At the GLLB-SC level, tetragonal ordered K0.25Rb0.75LiTe (space group No. 107) (-1% (001) biaxial strain) shows an effective mass of electrons of 0.29 mₑ.
According to LMBJ, tetragonal ordered Mg0.5Cd0.5Te (space group No. 115) has an effective mass of electrons of 0.20 mₑ.
At the GFN1-xTB (tight binding) level, TiO2(B) (space group C2/m) (+0.5% uniaxial strain along [100]) (remark: doubtful) shows an effective mass of electrons of 2.46 mₑ. Experiment gives unstrained TiO2 (anatase, I41/amd) an electron mass of 1 m_e (single crystal).
At the HSE06+D3(BJ) level, triclinic C8H8OS2 (space group No. 2) (+0.5% (001) biaxial strain) shows an effective mass of electrons of 4.26 mₑ.
According to hybrid DFT (HSE06), fergusonite LuTaO4 (space group No. 15) (+2% (100) biaxial strain, out-of-plane dimension fixed) (remark: doubtful) has an effective mass of electrons of 1.33 mₑ.
At the OFR2 level, Rb2HCl (space group P4/mmm) shows an effective mass of electrons of 0.58 mₑ.
At the DFT (PBEsol) level, monoclinic BaAu2SiS3Se (space group No. 5) (C2-ordered, unlike-pair fraction 50%) shows an effective mass of electrons of 0.29 mₑ.
According to rVV10, monoclinic C2H6Zn (space group No. 14) (1 GPa) has an effective mass of electrons of 0.97 mₑ.
According to DFT (r2SCAN), triclinic CsGeTaS5 (space group No. 2) (+2.4% (001) biaxial strain) (remark: doubtful) has an effective mass of electrons of 0.57 mₑ.
According to HSE12s, rhombohedral Ca3TeO6 (space group No. 148) has an effective mass of electrons of 0.46 mₑ.
At the hybrid DFT (HSE06) level, AgInSe2 (space group P42/m) (-1% uniaxial strain along [100]) shows an effective mass of electrons of 0.42 mₑ.
At the r2SCAN+rVV10 level, orthorhombic C2N2Te3 (space group No. 62) (1 GPa) shows an effective mass of electrons of 0.58 mₑ.
According to mBEEF, monoclinic C8H18N2S4 (space group No. 12) has an effective mass of electrons of 1.76 mₑ.
At the vdW-DF level, trigonal NaLiZnO2 (space group No. 156) (uniaxial strain ∥ [0001]: -3.6%) shows an effective mass of electrons of 0.28 mₑ.
At the SCAN level, monoclinic ordered Sn0.5GeSi1.5N4 (space group No. 6) shows an effective mass of electrons of 0.36 mₑ.
At the DFT (r2SCAN) level, cubic CsPbF3 shows an effective mass of electrons of 0.43 mₑ.